Compound & System & Theory & Remark & Local moment on the Pt atom (charge +5, in its PAW sphere) [μB] \\
\hline
ferroelectric NbLiO3 & Pt_i defect & DFT (r2SCAN) & the spin is unsure; a lower state may be missing; the guest may have taken a host atom's site & 0.37 \\